Computed values

formula & system & theory & remark & stable charge state q at E$_{F}$ = E$_{V}$ (GaN) [e] & stable charge state at the CBM of GaN [e] \\
\hline
near-interface N vacancy complexed with 2 F atoms at SiO$_{2}$/GaN(1$\bar{1}$00) & 0.5 Å into the GaN from interface 1 & HISS & one site in one model; shallow levels aren't counted; its depth differs with its charge & 1 & -1 \\
near-interface N vacancy in HfO$_{2}$/GaN(0001) & 3.5 Å into the GaN from interface 2, the N face, (000-1), of GaN against HfO2, at a site bonded to 4 Ga & r²SCAN & one site in one model; shallow levels aren't counted & 3 & 1 \\
Se_N at a two-Si-backed N dangling-bond site near the interface of Si$_{3}$N$_{4}$ with the polar faces of GaN & 2.5 Å into the amorphous Si3N4 from interface 2, the N face, (000-1), of GaN against Si3N4 & HSE & one site in one model; shallow levels aren't counted & 2 & 0.00 \\